First-principles data

At the HSEsol level, a (101) slab of Bi2O2Se (space group No. 139) (slab thickness = 3.7 Å) shows a theoretical E_g^dir of 2.641 eV.
According to HSE06@PBE, a 2D sheet of SnSSe (remark: doubtful) has an E_vac − E_VBM of 6.54 eV.
At the DFT (LDA) level, neutral selenium on the lead site (Se_Pb) (next to 6 Se) in Pb3CdSe2Te2 (space group No. 166) (32-atom host supercell, chemical potentials taken from the elemental phases) shows an energy of formation of 1.98 eV.
According to DFT (r2SCAN), Cu substituting for Cd in Cd2SnO4 (space group Pbam) (1 in 8) has a net spin magnetisation per cell of 1 μB and a largest local magnetic moment (spin contribution) of 0.632 μB.
According to HSE06@PBE, a sheet of SnGeSe2 (space group P21/m) (1 layer) has a theoretical E_g^dir of 1.584 eV.
According to DFT (LDA), a 2D sheet of β-ZrNCl (1 layer thick) has a CBM depth below vacuum of 5.05 eV.
According to DFT-PBEsol, a (11-20) slab of ordered Ta0.5Nb0.5N (space group No. 187) (slab thickness = 7.4 Å) has a ⟨d_NN⟩ of 2.091 angstrom, a height difference between the highest and lowest nuclei in the film of 5.861 angstrom and a closest atom–atom distance of 2.000 angstrom.
At the WC level, a (0001) slab of corundum-type In2O3 (slab thickness = 9.7 Å) (remark: doubtful: it includes the strain energy of another functional's geometry) shows a surface energy σ of 1.16 J/m².
According to DFT-PBE, Hf3ZrN4 (space group Pm-3m) has a density of states N(E) averaged over approximately E_F ± 0.4 eV of 0.309 states/eV per atom.
According to DFT-PBE, Nb2WMo2 (space group No. 42) has an atomic volume of 16.7 Å3/atom.
At the MACE-MPA-0 (machine-learned potential) level, gold on the cobalt site (Au_Co) in epsilon-CoSi (1 of 16 replaced) shows a substitution energy E_sub of 2.98 eV.
According to PBE+D3(BJ), a neutral sulfur monovacancy (V_S) (site 8 of 9) in ordered HfS1.8Se0.2 (space group No. 156) (45-atom supercell) has a theoretical widest gap in the density of states around E_F of 0.267 eV and a theoretical energy gap between occupied and unoccupied states of 0.000 eV.
At the DFT (LDA) level, a (10-10) slab of 4H-SiC (H-terminated 8.0 Å slab) shows a CBM depth below vacuum of 2.49 eV.
According to EAM (force field), CoNi2Cu2 (space group No. 139) has a second-order elastic constant C44 of 105.5 GPa, an isotropic Poisson ratio (VRH) of 0.297, a longitudinal wave velocity of the polycrystalline aggregate of 5.304 km s⁻¹, a shear sound speed (polycrystalline) of 2.851 km s⁻¹ and an elastic-constant Debye temperature T_D of 422.5 K.
At the DFT-PBE level, a (010) slab of Ca2AgSi (space group No. 38) (slab thickness = 3.9 Å) shows a ⟨d_NN⟩ of 2.775 angstrom, a height difference between the highest and lowest nuclei in the film of 2.977 angstrom and a closest atom–atom distance of 2.589 angstrom.
At the DFT (LDA) level, Sr2CaF6 (space group No. 164) shows a hole effective mass (harmonic mean over directions) of 2.975 m0, a Hill-averaged shear modulus G_H of 39.14 GPa, a VRH Young's modulus of 102.7 GPa, a second-order elastic constant C11 of 139.2 GPa and a second-order elastic constant C12 of 65.75 GPa.
According to DFT-PBE, a (110) slab of HfTa2Mo2C5 (space group No. 12) (slab thickness = 5.9 Å) has a ⟨d_NN⟩ of 2.035 angstrom, a height difference between the highest and lowest nuclei in the film of 5.116 angstrom and a closest atom–atom distance of 1.884 angstrom.
According to DFT (r2SCAN), a neutral fluorine monovacancy (v_F) (1-fold site) in Rb4GaVF12 (space group No. 164) (36-atom host supercell, chemical potentials taken from the elemental phases) (remark: doubtful: it includes the strain energy of another functional's geometry) has an energy of formation of 2.98 eV.
At the DFT-PBEsol level, ordered Ta0.5Nb0.5P (space group No. 8) shows a theoretical energy band gap of 0.00 eV.
According to PET-MAD-S 1.6 (machine-learned potential), a (001) slab of Zr2N2O (space group No. 62) (slab thickness = 4.2 Å) has a surface energy σ of 2.45 J/m².
According to DFT (r2SCAN), indium on the palladium site (In_Pd) in Co3Pd (space group No. 25) (1 of 8 replaced) has a density of states N(E) averaged over approximately E_F ± 0.4 eV of 0.742 states/eV per atom, a spin polarization P close to the Fermi level of -65.07 %, a net spin magnetisation per cell of 45.49 μB and a largest local magnetic moment (spin contribution) of 2.006 μB.
At the DFT-PBE level, Ti2GeO6 (space group No. 21) (remark: doubtful) shows a hole effective mass (harmonic mean over directions) of 2.208 m0.
According to DFT (LDA), BiSbTe2Se (space group No. 160) has an atomic volume of 29.5 Å3/atom.
At the DFT-PBEsol level, Mn3Fe3GaP (space group P-4m2) shows a total magnetic moment per atom of 1.44 μB/atom.